Pb3Se4 (Pbam)
functional: PBEsol
ΔHf: -0.3 eV per atom

Mn1 Mo2 Ti3 (R-3m)
functional: HSEsol
shear modulus (VRH average): 88.52 GPa
Young's modulus (Voigt–Reuss–Hill average): 229.8 GPa
c11: 306.6 GPa
c12: 90.79 GPa
c13: 152.4 GPa
c33: 308.9 GPa